DFT results

| formula | symmetry | case | theory | remark | result |
|---|---|---|---|---|---|
| HfNi₈Y₃ | R3m | Va_Y⁰ (next to 12 Ni and 4 Y), supercell of 36 atoms | BEEF-vdW | - | electronic density of states near the Fermi level (within about 0.4 eV) 0.785 states/eV per atom |
| C₄Hf₄Zr | I4/m | N_C, 1/16 substitution | DFT-HSE06 | - | electronic density of states near the Fermi level (within about 0.4 eV) 0.234 states/eV per atom |
| SSe₃SnTa | P3m1 | Bi_S, 1/4 substitution | DFT-r2SCAN | - | electronic density of states near the Fermi level (within about 0.4 eV) 0.303 states/eV per atom |
| O₇Ru₂Sr₃ | Ccce | Fe_Ru, 1/8 substitution | DFT-PBEsol | - | electronic density of states near the Fermi level (within about 0.4 eV) 0.407 states/eV per atom; degree of spin polarisation around EF -6.88 %; total spin moment per cell 18.19 μ_B; highest spin magnetic moment among all atomic sites 3.445 μ_B |
| S₃Se₂Sn₂TaTe | Cm | - | DFT (LDA) | doubtful: the average over energy may be far from the value at the Fermi level itself, and can even change the other way | electronic density of states near the Fermi level (within about 0.4 eV) 0.377 states/eV per atom |
| Rh2Pt9Au | P4/mmm | - | vdW-DF2 | - | electronic density of states near the Fermi level (within about 0.4 eV) 1.745 states/eV per atom |
| Al₂OSc₆ | Fm3̄m | - | DFT-r2SCAN | - | electronic density of states near the Fermi level (within about 0.4 eV) 0.962 states/eV per atom; G_VRH 50.87 GPa; Young's modulus (Voigt–Reuss–Hill average) 127.0 GPa; elastic constant C11 127.9 GPa; elastic constant C12 61.89 GPa; elastic constant C44 67.96 GPa |
| FeGa₂MnRu₄ | P4/mmm | Si_Ga (site 1 of 2), 1/8 substitution | DFT-PBEsol | - | electronic density of states near the Fermi level (within about 0.4 eV) 0.667 states/eV per atom; total spin moment per cell 21.64 μ_B; highest spin magnetic moment among all atomic sites 2.689 μ_B |
| Cu₃Ga₄GeSr₂ | P4̄m2 | Si_Ga (site 1 of 3), 6.25% Si-doped | r²SCAN+SOC | - | electronic density of states near the Fermi level (within about 0.4 eV) 0.355 states/eV per atom |
| CaMg₅Sc₄ | P4/mmm | Va_Mg⁰ (site 3 of 3), supercell of 40 atoms | DFT-HSE06 | - | electronic density of states near the Fermi level (within about 0.4 eV) 0.787 states/eV per atom |
| ordered RuCl₂.₅I₀.₅ | Amm2 | Pt_Ru, 1/8 substitution | rVV10 | - | electronic density of states near the Fermi level (within about 0.4 eV) 0.696 states/eV per atom |
| YNi2GeP | I4mm | As substituting for Ge, 1 in 5 | DFT (LDA) | - | electronic density of states near the Fermi level (within about 0.4 eV) 0.480 states/eV per atom |
| CoCu₂Ni | P6̄m2 | Zn_Cu (next to 6 Cu and 6 Ni), 25% Zn-doped | DFT-r2SCAN | - | electronic density of states near the Fermi level (within about 0.4 eV) 0.634 states/eV per atom; degree of spin polarisation around EF -38.04 %; total spin moment per cell 4.316 μ_B; highest spin magnetic moment among all atomic sites 1.964 μ_B |
| HfZrTiN3 | P-6m2 | O substituting for N (next to 3 Hf, 2 N and 3 Ti), 1 in 24 | DFT-PBEsol | - | electronic density of states near the Fermi level (within about 0.4 eV) 0.294 states/eV per atom |
| Hf₄SSe₉Ta | P1 | Va_Hf⁰ (site 2 of 4), supercell of 30 atoms | r²SCAN+D3(BJ) | doubtful: the cell, or its vacuum, may be too small for this result | electronic density of states near the Fermi level (within about 0.4 eV) 0.107 states/eV per atom |
| FeIr₃ | Pm3̄m | Ni_Fe, 1/8 substitution | rev-vdW-DF2 | doubtful | electronic density of states near the Fermi level (within about 0.4 eV) 1.350 states/eV per atom; degree of spin polarisation around EF 17.51 %; total spin moment per cell 15.4 μ_B; highest spin magnetic moment among all atomic sites 2.238 μ_B |
| rock-salt InSe | Fm-3m | - | DFT-r2SCAN | - | electronic density of states near the Fermi level (within about 0.4 eV) 0.424 states/eV per atom |
| C₄MoNb₆Ta | P3m1 | Nb_Mo⁰, supercell of 48 atoms | SOGGA | - | electronic density of states near the Fermi level (within about 0.4 eV) 0.462 states/eV per atom |
| In₅PtZr | P4/mmm | Al_In (11-fold site), 1/20 substitution | DFT-PBEsol | - | electronic density of states near the Fermi level (within about 0.4 eV) 0.446 states/eV per atom |
| AgCuInMg | F4̄3m | Ga_In, 1/8 substitution | sX-LDA | - | electronic density of states near the Fermi level (within about 0.4 eV) 0.204 states/eV per atom |
| ordered Ba₀.₅Sr₀.₅Al₂ | F4̄3m | - | DFT-PBEsol | - | electronic density of states near the Fermi level (within about 0.4 eV) 0.509 states/eV per atom |
| ordered Ba₀.₅Sr₀.₅IrO₃ | P3m1 | - | DFT-r2SCAN | - | electronic density of states near the Fermi level (within about 0.4 eV) 0.441 states/eV per atom |
| AlPtY₂ | P4/mmm | - | BLYP | - | electronic density of states near the Fermi level (within about 0.4 eV) 0.518 states/eV per atom |
| SrZn₁₁ | I4₁/amd | - | DFT-r2SCAN | - | electronic density of states near the Fermi level (within about 0.4 eV) 0.181 states/eV per atom |